Calculated properties

1. amorphous In-Ga-O with In:Ga = 1:5, Ga atom (bonded to 5 O at 1.81 to 2.20 Å), defect-free, quenched sample 5: r2SCAN with semicore states (remark: such values missed their lab check; a learned potential made the glass; the sign means little, as η is near 1) ⁷¹Ga NMR quadrupolar coupling parameter C_Q -24.5 MHz
2. In-Ga-Zn oxide (amorphous, 1:2:1 metal atomic ratio), Ga atom (bonded to 4 O at 1.82 to 1.85 Å) (the lower in coupling of 2 such), defect-free, quenched sample 6: LAK on r2SCAN geometries (remark: such values missed their lab check; a learned potential made the glass) ⁷¹Ga NMR quadrupolar coupling parameter C_Q 11.0 MHz
3. amorphous Ga-Zn-O with Ga:Zn = 2:1, Ga atom (bonded to 4 O; 2.99 Å from the defect) at an O vacancy holding one H (charge -1; as H on metal; the missing O was bonded to 2 Ga and 1 Zn; nearest metals Zn at 1.8 Å, Ga at 1.8 Å, Ga at 2.4 Å, Ga at 3.0 Å and Ga at 3.2 Å): r2SCAN (remark: such values missed their lab check; a learned potential made the glass; it may ionize in a larger cell; metals trap two of the electrons) ⁷¹Ga NMR quadrupolar coupling parameter C_Q 13.8 MHz, electric field gradient asymmetry parameter 0.39
4. amorphous In-Ga-O with In:Ga = 1:2, Ga atom (bonded to 4 O; 3.59 Å from the defect) at an O vacancy (charge 0; the missing O was bonded to 2 In and 1 Ga; nearest metals In at 1.8 Å, Ga at 1.8 Å, In at 2.5 Å, Ga at 3.6 Å and Ga at 3.6 Å): LAK on r2SCAN geometries (remark: such values missed their lab check; a learned potential made the glass) ⁷¹Ga NMR quadrupolar coupling parameter C_Q 19.7 MHz